DFT results

formula & symmetry & theory & remark & average DOS within approximately ±0.4 eV of the Fermi level [states/eV per atom] \\
\hline
Hf3NbO8 & P-4m2 & r2SCAN & doubtful & 0.259 \\